First-principles data

Q: What does r2SCAN+rVV10 give for initially clean TiN(100) after adsorption of 2.8 O atoms per nm² (0.71 nm² cell) (remark: a rebuilt layer, which a real surface needn't reach)?
A: The work function (WF) is 5.50 eV and the Φ(modified) − Φ(unmodified) is 2.70 eV.

Task: estimate the rev-vdW-DF2 result for an ethylcyclopentadienyl adlayer on the mixed Co/Si-terminated CoSi(100) surface (1.56 nm² cell).
Answer: work function at a coverage of 2.6 per nm² 4.00 eV, mean Bader partial charge summed over each adsorbate, at 2.6 adsorbates per square nanometer -0.63 e, work function at a coverage of 3.8 per nm² 3.93 eV and mean Bader partial charge summed over each adsorbate, at 3.8 adsorbates per square nanometer -0.55 e

Q: What does rev-vdW-DF2 give for C2H4 adsorbed on Rh(211) (1.07 nm² cell)?
A: The work function at a coverage of 0.9 per nm² is 4.76 eV, the mean Bader partial charge summed over each adsorbate, at 0.9 adsorbates per square nanometer is -0.10 e, the work function at a coverage of 1.9 per nm² is 4.60 eV, the mean Bader partial charge summed over each adsorbate, at 1.9 adsorbates per square nanometer is -0.11 e, the work function at a coverage of 2.8 per nm² is 4.42 eV and the mean Bader partial charge summed over each adsorbate, at 2.8 adsorbates per square nanometer is -0.12 e.

Q: What does PBEsol on rescaled r2SCAN geometries give for a free-standing 1.49 nm thick (001) film of TiSi2 (Fddd) (with a the shortest axis and c the longest, 7 atomic layers) (remark: this method missed its lab check on elements' work functions)?
A: The WF is 3.71 eV.

Task: estimate the rev-vdW-DF2 result for H adatoms on the Al-terminated (110) surface of γ-TiAl (1.37 nm² cell).
Answer: work function at a coverage of 0.7 per nm² 4.25 eV, mean Bader partial charge summed over each adsorbate, at 0.7 adsorbates per square nanometer -0.81 e, work function at a coverage of 2.2 per nm² 4.18 eV, mean Bader partial charge summed over each adsorbate, at 2.2 adsorbates per square nanometer -0.81 e, work function at a coverage of 4.4 per nm² 4.07 eV and mean Bader partial charge summed over each adsorbate, at 4.4 adsorbates per square nanometer -0.83 e

Q: What does rev-vdW-DF2 give for an adlayer of CH on the Al-terminated (110) surface of Al3Ta (1.4 nm² cell)?
A: The work function at a coverage of 0.7 per nm² is 4.07 eV, the mean Bader partial charge summed over each adsorbate, at 0.7 adsorbates per square nanometer is -1.83 e, the work function at a coverage of 2.2 per nm² is 4.12 eV, the mean Bader partial charge summed over each adsorbate, at 2.2 adsorbates per square nanometer is -1.83 e, the work function at a coverage of 4.3 per nm² is 4.02 eV and the work function at a coverage of 6.5 per nm² is 3.96 eV.

Task: estimate the rev-vdW-DF2 result for an adlayer of MeCp on Sc/Si-terminated ScSi(010) (axes c < a < b) (1.16 nm² cell).
Answer: work function at a coverage of 3.4 per nm² 3.65 eV, mean Bader partial charge summed over each adsorbate, at 3.4 adsorbates per square nanometer -0.70 e, work function at a coverage of 4.3 per nm² 4.03 eV and mean Bader partial charge summed over each adsorbate, at 4.3 adsorbates per square nanometer -0.65 e

Q: What does rev-vdW-DF2 give for an adlayer of NiCp on Si-terminated NiSi2(111) (1.54 nm² cell)?
A: The work function at a coverage of 2.6 per nm² is 4.08 eV, the mean Bader partial charge summed over each adsorbate, at 2.6 adsorbates per square nanometer is -0.70 e, the work function at a coverage of 3.9 per nm² is 4.30 eV and the mean Bader partial charge summed over each adsorbate, at 3.9 adsorbates per square nanometer is -0.45 e.